formula	space group	case	functional	remark	defect formation energy [eV]
ordered WS0.5Se1.5	Pmn2_1, No. 31	neutral S-on-W antisite (next to 6 Se), vs. pure elements, 24 atoms/cell	optB88-vdW	doubtful: it includes the strain energy of another functional's geometry	4.57
ordered InSb0.75As0.25	P-43m, No. 215	neutral interstitial As, vs. pure elements, 32 atoms/cell	GGA-PBE	-	1.85
TiSiC2	P3m1, No. 156	neutral C vacancy (site 3 of 6), vs. pure elements, 36 atoms/cell	GGA-PBEsol	-	2.78
TiMoAl6 intermetallic	C2/m, No. 12	neutral O at an interstitial site, vs. pure elements, 24 atoms/cell	r²SCAN	-	-1.96